HSE06 run on La2YMn4Sn4 (Immm) (remark: not the ground state; doubtful: it includes the strain energy of another functional's geometry) finished: energy of mixing from La3Mn4Sn4 and Y3Mn4Sn4 in the Immm structure = 16.87 meV/atom